When the MgO₃Zr (101̄1) surface (R3̄) (8.8 Å film) is calculated with MACE-MPA-0 (machine-learned potential), the E_surf is 1.21 J/m².